Crystal & System & Functional & Remark & Result \\
\hline
SiO$_2$ with an amorphous structure & one He atom, at one cell's bottleneck, in a ring of 9 Si and 9 O atoms, centred 2.63 Å from the nearest atom of the undisturbed glass, closest contact He to O 2.66 Å & PBE0-D3(BJ) on r²SCAN+rVV10 geometries & not checked against measurements; a learned potential made the glass & barrier to permeation (highest point of the easiest path through the glass, relative to the free gas) 0.00 eV; barrier to diffusion (highest point of the easiest path through the glass, relative to the lowest site) 0.04 eV \\
gaseous Se2⁺ & doublet, cation of: diselenium & ωB97X-D3(BJ) & - & Hirshfeld charge on each Se atom 0.50 e; Hirshfeld spin population on each Se atom 0.50 \\